Calculated properties

Q: What does r2SCAN give for orthorhombic AuGe [Pmma] (spin polarization neglected)?
A: The density is 10.90 g/cm³ and the states at Fermi level is 0.279 per eV per atom.

Task: estimate the r2SCAN result for monoclinic HgAg<sub>4</sub>P<sub>12</sub> [P2<sub>1</sub>/c].
Answer: bulk modulus 62 GPa